We ran r2SCAN on the Mo_Nb^0 defect (next to 6 Mo, 6 Nb and 2 Pt) in monoclinic Nb6Mo5Pt intermetallic (C2/m) (24 atoms/cell) and found that its density of states within about 0.4 eV of the Fermi level is 0.586 states/eV per atom.